Simulation summary

At the r2SCAN+rVV10 level, Re adatom on free-standing single-layer hexagonal BN with an SW defect (remark: this method missed its lab check) shows an energy relative to the free atom (at the transition state for passing through) of 0.20 eV, an energy relative to bulk Re (at the transition state for passing through) of 8.16 eV and an energy relative to an adatom on the pristine sheet (at the transition state for passing through) of 0.42 eV. At the rev-vdW-DF2 on r2SCAN+rVV10 geometries level, one O atom on free-standing graphene with a divacancy whose 4 rim atoms are replaced by O (remark: r2SCAN+rVV10 missed the one such barrier measured; bonds of the sheet break open; changing places with one of the sheet's atoms may be far easier; changing places with one of the sheet's atoms is probably far easier; partly strain, at r2SCAN+rVV10's lattice constant) shows an energy relative to the free atom (at the transition state for passing through) of -2.25 eV, an energy relative to ½ O2 (at the transition state for passing through) of 0.81 eV and an energy relative to an adatom on the pristine sheet (at the transition state for passing through) of -0.07 eV.